DFT results

- V_O near the a-La2O3/a-SiO2 interface, 6.1 Å into the amorphous La2O3 from interface 1, at a site bonded to 4 La: HISS (remark: one site in one model; a metastable level in HSE06; the glass itself may hold the carrier; includes a wider rearrangement of the stack; not converged with the cell's size; the same calculation in HSE06 missed its lab check) (+1/-1) charge transition level above the VBM of amorphous La2O3 4.45 eV
- interstitial H near the interface of amorphous La2O3 on amorphous HfO2, 0.1 Å into the amorphous La2O3 from interface 1, bonded to 1 O at charge +1, bonded to 1 Hf + 2 La at charge -1: HSE (remark: one site in one model; this method missed its lab check) (+1/-1) charge transition level above the VBM of amorphous La2O3 3.11 eV, E_c − E(+1/-1), amorphous La2O3 1.62 eV, (+1/-1) charge transition level above the VBM of amorphous HfO2 3.79 eV, E_c − E(+1/-1), amorphous HfO2 1.76 eV